Q: What does HSE06 give for threefold-coordinated Si (three Si neighbours) with added CH3, close to the interface of HfO2 on Si(001) (depth 0.6 Å in the Si, upper (001) face against HfO2, interface 1) (remark: one site in one model; the site was built around H, so may be tight; a lower structure may be missing; its depth differs with its charge; not checked against measurements)?
A: The passivation reaction energy (negative if exothermic) exchanging atoms with graphite and H2 molecules (Fermi level at mid-gap of Si) is -0.93 eV and the passivation reaction energy (negative if exothermic) from CH4, releasing 1/2 H2 (Fermi level at mid-gap of Si) is 0.44 eV.